Simulation summary

[DFT-r2SCAN] amorphous phase of InGaZnO4 (3 K/ps quench), O atom (bonded to 1 Ga and 2 Zn at 1.87 to 2.03 Å), undefected host, quenched structure no. 4 (remark: such values missed their lab check; a learned potential made the glass): C_Q(¹⁷O) = -1.34 MHz, quadrupolar asymmetry parameter ηQ = 0.74